At the DFT (PBEsol) level, the neutral cerium vacancy (V_Ce) (4-fold site) in CeOS (#156) (36-atom cell, from the pure elements) shows an E_form of 7.19 eV.